Formula & Space group & Theory & Calculated bandgap [eV] \\
\hline
Sc$_{2}$SiO$_{5}$ & I4$_{1}$/amd & HSE06 & 4.5 \\